{"formula": "manganese iron fluoride (MnFeF4)", "sg": "Pnc2", "xc": "r²SCAN+U", "mean Bader charge (Mn) [e]": 1.66, "mean Bader charge (Fe) [e]": 1.61, "mean Bader charge (F) [e]": -0.82}